Computed values

| formula | symmetry | case | functional | ω at 50% κph accumulation [cm⁻¹] | ω at 90% κph accumulation [cm⁻¹] |
|---|---|---|---|---|---|
| TaGaPtO6 | No. 102 | T = 300 K | DFT (r2SCAN) | 67 | 173 |